Q: What does r2SCAN with HSE06 band edges give for V_{O} in CaCu2O4 (calcium copper oxide) (space group #88) (remark: further charges may be stable)?
A: The PL FWHM (300 K, electron capture, initial charge +2) is 0.26 eV.

Task: estimate the r2SCAN with HSE06 band edges result for Cr on Ti's site in Lu2Ti4O11 (space group C2/c) (site 8f at 0.11 0.02 0.82) (remark: further charges may be stable).
Answer: PL FWHM (300 K, electron capture, initial charge +1) 0.69 eV

Q: What does r2SCAN with HSE06 band edges give for V_{Rb} in ABW-type RbAlSiO4 (remark: further charges may be stable)?
A: The PL FWHM (300 K, electron capture, initial charge 0) is 0.82 eV.

Task: estimate the HSE06 hybrid DFT result for W_{Zr} in ferroelectric orthorhombic zirconium oxide (remark: further charges may be stable).
Answer: FWHM at room temperature of the luminescence from hole capture by a centre of charge +1 0.66 eV

Task: estimate the r2SCAN+rVV10 with HSE06 band edges result for S_{O} in ZnC6H2O4N2·2H2O (space group #2) (on the 2i (0.34, 0.63, 0.32) site).
Answer: PL FWHM (300 K, electron capture, initial charge +1) 0.65 eV

Q: What does r2SCAN with HSE06 band edges give for vanadium substituting for Al in wurtzite aluminium arsenide?
A: The FWHM at room temperature of the luminescence from hole capture by a centre of charge -1 is 0.23 eV.

Q: What does r2SCAN with HSE06 band edges give for Se_{i} in Zn3BeSe4 (zinc beryllium selenide) (space group #121)?
A: The PL FWHM (300 K, electron capture, initial charge +1) is 0.29 eV.

Task: estimate the HSE06 hybrid DFT result for Au_{i} in β-trisilicon tetranitride (space group #176).
Answer: FWHM at room temperature of the luminescence from hole capture by a centre of charge 0 0.62 eV